## α-cristobalite SiO2(101) with 4.9 NH2 per 100 Å², etch step (*O)SiF3 + HCl(g) → *OH + SiClF3(g) (HCl breaking the last Si-O back bond; once the site has reacted with 2 HF), 1.63 nm² cell
transition-state theory on rev-vdW-DF2//r²SCAN+rVV10 results
remark: r2SCAN+rVV10 missed its lab check on barriers; a higher saddle may lie on the way; a proton is already shared or passed in the adsorbed state; the surface is metastable, as it has a lower form
log10 of the rate constant of crossing the barrier in s⁻¹ (from the adsorbed state, 25 °C): -14.9
log10 of the rate constant of crossing the barrier in s⁻¹ (from the adsorbed state, 250 °C): -2.9
log10 of the rate constant of crossing the barrier in s⁻¹ (from the adsorbed state, 600 °C): 3.5